Pd2Ni2SnGe in P-1; HSE06; heat of formation: -0.5 eV atom⁻¹
Cu3Au-type Ni<sub>3</sub>Mn, Li substituting for Ni, 1 in 24; PBEsol; density of states N(E) averaged over approximately E<sub>F</sub> ± 0.4 eV: 1.147 states/eV per atom; spin polarisation near the Fermi level: 19.70 %; cell spin magnetic moment: 35.66 Bohr magnetons; largest local spin magnetic moment μ<sub>spin</sub>: 3.101 Bohr magnetons
Pd<sub>5</sub>PtLa<sub>8</sub> in No. 82; MS-PBEl; density of states N(E) averaged over approximately E<sub>F</sub> ± 0.4 eV: 0.969 states/eV per atom
AgPt<sub>4</sub> in No. 87; HSE06; density of states N(E) averaged over approximately E<sub>F</sub> ± 0.4 eV: 0.567 states/eV per atom
WTaGe in No. 189; HSE12; density of states N(E) averaged over approximately E<sub>F</sub> ± 0.2 eV: 0.208 states/eV per atom
Fe<sub>2</sub>YO<sub>4</sub> in No. 10; r2SCAN+rVV10; largest local spin magnetic moment μ<sub>spin</sub>: 3.673 Bohr magnetons
YZr2N3 in P-3m1, (10-10) surface, 14.2 Å film; LDA; density of states N(E) averaged over approximately E<sub>F</sub> ± 0.2 eV: 0.356 states/eV per atom
ZnAg<sub>6</sub>Au<sub>5</sub> in No. 71, (001) face, 18.1 Å film; r2SCAN+D4; work function: 4.5 eV
Al<sub>4</sub>Ru<sub>5</sub>Cr in No. 123, (110) face, 6.3 Å film; PBEsol; largest local spin magnetic moment μ<sub>spin</sub>: 0.000 Bohr magnetons; spin polarisation near the Fermi level: 20.43 %
AgPd<sub>2</sub>Ca<sub>3</sub> in No. 123, neutral Ca monovacancy (13-fold site), 24-atom cell, from the pure elements; PBEsol; energy of formation: 2.1 eV
Cr23C6 in Fm-3m, Al substituting for Cr (4-fold site), 1 in 23; SCAN (remark: doubtful: it includes the strain energy of another functional's geometry); substitutional energy: 0.0 eV
Zr<sub>2</sub>N in No. 141; PBEsol; density of states N(E) averaged over approximately E<sub>F</sub> ± 0.4 eV: 0.451 states/eV per atom
Sn<sub>2</sub>Ge<sub>3</sub>SeTe<sub>4</sub> in No. 8, neutral Ge monovacancy (site 3 of 3), 30-atom cell, from the pure elements; rVV10; energy of formation: 0.8 eV
Laves phase Bi<sub>2</sub>Rb, neutral Rb monovacancy, 24-atom cell, Bi-rich; optB88-vdW (remark: doubtful: it includes the strain energy of another functional's geometry); energy of formation: 0.8 eV
CoMoV<sub>2</sub> in No. 225, neutral Co monovacancy, 32-atom cell, from the pure elements; r2SCAN; energy of formation: 3.3 eV
Pt<sub>2</sub>PdCr in No. 123; LDA; net spin moment: 0.6 μ_B/atom
Cu<sub>3</sub>AuBa<sub>2</sub>As<sub>4</sub> in No. 21, Zn substituting for As (site 1 of 3), 1 in 12; PBEsol; density of states N(E) averaged over approximately E<sub>F</sub> ± 0.4 eV: 0.340 states/eV per atom
MoNaF<sub>6</sub> in No. 225, (001) face, 4.2 Å film; HSE03; largest local spin magnetic moment μ<sub>spin</sub>: 0.600 Bohr magnetons
Al<sub>4</sub>Sc<sub>2</sub>As<sub>5</sub>Se in No. 5; SOGGA; heat of formation: -0.6 eV atom⁻¹
GaInTe<sub>2</sub> in No. 164, freestanding sheet, 2 layers; HSE06+D3; mean NN distance: 2.690 Å; separation of the outermost nuclei along the surface normal: 14.13 Å; average interlayer spacing: 8.969 Å
GaZn<sub>7</sub>Ca<sub>2</sub> in No. 115, neutral Ga interstitial, 30-atom cell; HSE06; density of states N(E) averaged over approximately E<sub>F</sub> ± 0.4 eV: 0.331 states/eV per atom
FeV<sub>3</sub> in No. 123; PBEsol (remark: doubtful: the average over energy may be far from the value at the Fermi level itself, and can even change the other way); density of states N(E) averaged over approximately E<sub>F</sub> ± 0.4 eV: 0.830 states/eV per atom
Na<sub>2</sub>SrSeS in No. 12; SevenNet-0 (machine-learned potential); Hill shear modulus: 17.35 GPa; VRH Young's modulus: 44.00 GPa; largest normal-mode wavenumber at the simulation cell's Brillouin-zone center: 215.2 cm⁻¹; enthalpy of mixing ΔH<sub>mix</sub> from the P-3m1 end members SrNa<sub>2</sub>S<sub>2</sub> and SrNa<sub>2</sub>Se<sub>2</sub>: 5.413 meV/atom; VRH Poisson's ratio: 0.268; longitudinal sound velocity v<sub>l</sub> (polycrystalline): 4.245 km/s
HgSnSe<sub>2</sub> in No. 160; rVV10 (remark: doubtful); electron effective mass m*: 0.39 m_e